Computed values

- orthorhombic calcium dioxide (CaO2) (space group Pna21), -2% equibiaxial strain in (001): PET-OMat-S+D3(BJ) (machine-learned potential) strain energy per atom 5.424 meV per atom, mean in-plane stress (negative in compression) -3.541 GPa
- tetragonal cadmium tin zinc telluride (CdSnZn2Te4) (space group I-4), uniaxial strain ∥ [001]: +0.75%: vdW-DF2 strain energy per atom 0.225 meV per atom, longitudinal stress in uniaxial tension (+) or compression (−) 0.114 GPa
- monoclinic Pb2SSe2Sn2Te (space group Cm), +3% equibiaxial strain in (001): DFT (r2SCAN) strain energy per atom 7.211 meV per atom, mean in-plane stress (negative in compression) 1.321 GPa
- orthorhombic calcium tin fluoride (Ca3SnF2) (space group Cmcm), (001) biaxial strain, ε∥ = +1.6%, ε⊥ = 0: PET-MAD-S 1.6 (machine-learned potential) strain energy per atom 3.482 meV per atom, mean in-plane stress (negative in compression) 1.447 GPa
- rhombohedral F4HLi5 (space group R-3m), +1% equibiaxial strain in (0001): PET-MAD-S 1.6 (machine-learned potential) strain energy per atom 0.781 meV per atom, mean in-plane stress (negative in compression) 1.539 GPa
- monoclinic GaIn3PSb3 (space group Pm), shear strain of +1.5% between the [001] and [010] directions: SOGGA strain energy per atom 0.506 meV per atom, τ 0.365 GPa
- 4H-zinc(II) sulfide, shear strain of +4.5% between the [1-100] and [11-20] directions: optB88-vdW strain energy per atom 3.997 meV per atom, τ 1.406 GPa
- β-tellurium(VI) oxide, uniaxial strain ∥ [0001]: +2%: DFT (PBEsol) strain energy per atom 2.745 meV per atom, longitudinal stress in uniaxial tension (+) or compression (−) 3.840 GPa
- Au2HgGeTe4 (space group I-42m), -0.5% uniaxial strain along [100]: PET-MAD-S 1.6 (machine-learned potential) strain energy per atom 0.043 meV per atom, longitudinal stress in uniaxial tension (+) or compression (−) -0.079 GPa
- rhombohedral O6SbScZn2 (space group R3), ε = +3.6% along [0001], all other strain components zero: DFT (r2SCAN) strain energy per atom 11.48 meV per atom, longitudinal stress in uniaxial tension (+) or compression (−) 8.904 GPa
- Mg3BN3 (space group P4/mmm), +3% biaxial strain in the (001) plane, other dimensions held: TPSS strain energy per atom 15.93 meV per atom, mean in-plane stress (negative in compression) 7.451 GPa
- tetragonal tin silicide (SnSi5) (space group I-4m2), uniaxial strain ∥ [001]: +1.5%: DFT (PBEsol) strain energy per atom 1.556 meV per atom, longitudinal stress in uniaxial tension (+) or compression (−) 1.561 GPa
- rhombohedral cesium silver rhodium fluoride (CsAg2RhF6) (space group R-3), uniaxial strain ∥ [11-20]: +1.6%: DFT (r2SCAN) strain energy per atom 0.405 meV per atom, longitudinal stress in uniaxial tension (+) or compression (−) 0.464 GPa
- tetragonal intermetallic VCo3Al2 (space group P4/mmm), uniaxial strain ∥ [001]: +2.4%: PET-OMat-S (machine-learned potential) strain energy per atom 2.242 meV per atom, longitudinal stress in uniaxial tension (+) or compression (−) 1.975 GPa
- AlB4N5 (space group I-4), +3% biaxial strain in the (001) plane: rSCAN strain energy per atom 24.27 meV per atom, mean in-plane stress (negative in compression) 18.87 GPa
- monoclinic yttrium pentaphosphide (YP5) (space group P21/m), ε = +1.6% along [010], all other strain components zero: r2SCAN+D3(BJ)-ATM strain energy per atom 2.858 meV per atom, longitudinal stress in uniaxial tension (+) or compression (−) 2.817 GPa